First-principles data

We ran r2SCAN meta-GGA on Li3ScBi2 in P-3m1 and found that its volume per atom is 21.1 Å3/atom. We ran r2SCAN meta-GGA on Lu3CoC4 in Immm and found that its volume per atom is 12.5 Å3/atom. We ran r2SCAN meta-GGA on CrSI in Pmmn and found that its B_0 is 22 GPa. We ran r2SCAN meta-GGA on the (001) surface of SrIrIn2 in Cmcm and found that its vacuum work function is 3.81 eV. We ran r2SCAN meta-GGA on ordered LiTe0.5S1.5 (001) in P2_1/c and found that its surface energy γ is 0.23 J m-2. When Bi3ScS6 in P2_1/m (no spin) is calculated with r2SCAN meta-GGA, the calculated E_g (direct) is 1.32 eV. We ran G0W0 from r²SCAN on aluminum monoselenide in R-3m and found that its calculated G₀W₀ gap is 2.30 eV. When Ti4Hg2N (100) in Fd-3m is calculated with r²SCAN+rVV10, the vacuum work function is 4.01 eV. When Sc6IrO12 in R-3 is calculated with r2SCAN meta-GGA, the elongation of the Wulff polyhedron is 1, the ECS flatness is 1.28, the percentage of total facet area from the dominant form in the equilibrium morphology is 55 %, the area-weighted mean surface energy from the Wulff construction is 1.128 J m-2, the formation energy of a 5 nm nanoparticle is -3.082 eV atom⁻¹ and the Wulff shape sphericity Ψ is 0.86. We ran r²SCAN+rVV10 on chalcopyrite MgSnAs2 in I-42d and found that its B_0 is 55 GPa. When a neutral C monovacancy in Nb4GaC3 in P6_3/mmc is calculated with r2SCAN meta-GGA, the ΔM_tot per vacancy is 0.00 μB. We ran r2SCAN meta-GGA on Sr4IrZn3 (001) in Pmm2 and found that its r2SCAN-calculated adsorption energy E_ads for H2O is -0.79 eV, its r2SCAN-calculated adsorption energy E_ads for NH3 is -0.64 eV and its H2O adsorption energy minus NH3 adsorption energy with the r2SCAN meta-GGA functional is -0.144 eV.